HSEsol gives the (Ta_Sn + Zn_Sn) complex in tetragonal rutile tin dioxide (in its lowest form at each charge) (remark: the supercell may bias an open shell's anisotropy; not checked against measurements) a lowest eigenvalue of the elastic dipole tensor in charge state +1, with the Fermi level at the VBM (positive for lattice expansion) of -1.2 eV, an intermediate principal value of the elastic dipole tensor (positive = expansive) for charge state +1, Fermi level at the VBM of -0.4 eV and a most positive principal value of the elastic dipole tensor for charge state +1, Fermi level pinned at the VBM (positive for an expansive defect) of 3.0 eV.
DD-r2SCAN predicts that Ge on Ga's site next to N on O's site in beta-Ga2O3 (space group C2/m) (in its lowest form at each charge) (remark: not checked against measurements) has a lowest eigenvalue of the elastic dipole tensor in charge state 0 (positive for lattice expansion) of -0.2 eV, a P2 (q = 0), elastic dipole tensor eigenvalue with P1 ≤ P2 ≤ P3 (positive for expansion) of 0.3 eV and a largest principal value of the elastic dipole tensor in charge state 0 (positive for lattice expansion) of 2.7 eV.
HSE gives N on O's site next to Si on Al's site in θ-Al2O3 (space group C2/m) (in its lowest form at each charge) (remark: not checked against measurements) a lowest eigenvalue of the elastic dipole tensor in charge state 0 (positive for lattice expansion) of -3.2 eV, a P2 (q = 0), elastic dipole tensor eigenvalue with P1 ≤ P2 ≤ P3 (positive for expansion) of -1.6 eV and a largest principal value of the elastic dipole tensor in charge state 0 (positive for lattice expansion) of 1.6 eV.
r²SCAN predicts that the (Sr_Hf + W_Hf) complex in ordered Hf₀.₅Zr₀.₅O₂ (space group Pc, No. 7) (an ordered alloy, in its lowest form at each charge) (remark: not checked against measurements) has a lowest eigenvalue of the elastic dipole tensor in charge state 0 (positive for lattice expansion) of 9.2 eV, a P2 (q = 0), elastic dipole tensor eigenvalue with P1 ≤ P2 ≤ P3 (positive for expansion) of 13.3 eV and a largest principal value of the elastic dipole tensor in charge state 0 (positive for lattice expansion) of 16.2 eV.
HSE gives the (N_O + Si_La) complex in hexagonal lanthanum oxide (space group P3̄m1, No. 164) (in its lowest form at each charge) (remark: not checked against measurements) a lowest eigenvalue of the elastic dipole tensor in charge state 0 (positive for lattice expansion) of -8.9 eV, a P2 (q = 0), elastic dipole tensor eigenvalue with P1 ≤ P2 ≤ P3 (positive for expansion) of -8.0 eV and a largest principal value of the elastic dipole tensor in charge state 0 (positive for lattice expansion) of 3.5 eV.
HSE predicts that the (Ca_Al + Si_Al) complex in wurtzite aluminum nitride (in its lowest form at each charge) (remark: not checked against measurements) has a lowest eigenvalue of the elastic dipole tensor in charge state +1, with the Fermi level at the VBM (positive for lattice expansion) of 7.4 eV, an intermediate principal value of the elastic dipole tensor (positive = expansive) for charge state +1, Fermi level at the VBM of 11.1 eV and a most positive principal value of the elastic dipole tensor for charge state +1, Fermi level pinned at the VBM (positive for an expansive defect) of 14.3 eV.
r²SCAN gives the (Au_Si + Se_Si) complex in c-silicon (in its lowest form at each charge) a lowest eigenvalue of the elastic dipole tensor in charge state -1, with the Fermi level at the VBM (positive for lattice expansion) of 4.1 eV, an intermediate principal value of the elastic dipole tensor (positive = expansive) for charge state -1, Fermi level at the VBM of 5.3 eV and a most positive principal value of the elastic dipole tensor for charge state -1, Fermi level pinned at the VBM (positive for an expansive defect) of 5.3 eV.
DD-r2SCAN gives the (N_C + V_Si) complex in 3C-silicon carbide (in its lowest form at each charge) (remark: the spin is unsure; not checked against measurements) a lowest eigenvalue of the elastic dipole tensor in charge state 0 (positive for lattice expansion) of -3.1 eV, a P2 (q = 0), elastic dipole tensor eigenvalue with P1 ≤ P2 ≤ P3 (positive for expansion) of -1.0 eV and a largest principal value of the elastic dipole tensor in charge state 0 (positive for lattice expansion) of 7.1 eV.
HSE predicts that La on Hf's site next to interstitial Li in monoclinic HfO2 (space group P21/c) (in its lowest form at each charge) (remark: the supercell may bias an open shell's anisotropy; not checked against measurements) has a lowest eigenvalue of the elastic dipole tensor in charge state +2, with the Fermi level at the VBM (positive for lattice expansion) of 13.4 eV, an intermediate principal value of the elastic dipole tensor (positive = expansive) for charge state +2, Fermi level at the VBM of 21.5 eV and a most positive principal value of the elastic dipole tensor for charge state +2, Fermi level pinned at the VBM (positive for an expansive defect) of 30.7 eV.
DD-r2SCAN predicts that In on Ga's site next to a vacancy of N in wurtzite GaN (space group P63mc) (in its lowest form at each charge) (remark: not checked against measurements) has a lowest eigenvalue of the elastic dipole tensor in charge state +1, with the Fermi level at the VBM (positive for lattice expansion) of 3.3 eV, an intermediate principal value of the elastic dipole tensor (positive = expansive) for charge state +1, Fermi level at the VBM of 6.7 eV and a most positive principal value of the elastic dipole tensor for charge state +1, Fermi level pinned at the VBM (positive for an expansive defect) of 7.9 eV.
HSE gives a Nb_In center in zinc-blende indium phosphide (space group F4̄3m, No. 216) (in its lowest form at each charge) a lowest eigenvalue of the elastic dipole tensor in charge state +1, with the Fermi level at the VBM (positive for lattice expansion) of -1.5 eV, an intermediate principal value of the elastic dipole tensor (positive = expansive) for charge state +1, Fermi level at the VBM of -1.5 eV and a most positive principal value of the elastic dipole tensor for charge state +1, Fermi level pinned at the VBM (positive for an expansive defect) of -0.5 eV.
DD-r2SCAN predicts that a Ga_As center in cubic gallium arsenide (in its lowest form at each charge) has a lowest eigenvalue of the elastic dipole tensor in charge state -1, with the Fermi level at the VBM (positive for lattice expansion) of -1.8 eV, an intermediate principal value of the elastic dipole tensor (positive = expansive) for charge state -1, Fermi level at the VBM of 4.2 eV and a most positive principal value of the elastic dipole tensor for charge state -1, Fermi level pinned at the VBM (positive for an expansive defect) of 4.2 eV.